Calculations on a nearest-neighbor N_{O}–Na_{Zn} pair in wurtzite OZn [No. 186] (charge +2, spin 1, about C1 symmetry, nucleus: Zn with 3 O at 1.93 Å and 1 N at 2.08 Å, 2.08 Å from the atom with the most spin) with r²SCAN on HSE06 geometries (remark: the isotropic part lacks core polarization) yield a ⁶⁷Zn Fermi contact parameter a of 6.04 MHz and an axial component (A∥ − A_iso)/2 of the ⁶⁷Zn hyperfine tensor of 3.53 MHz.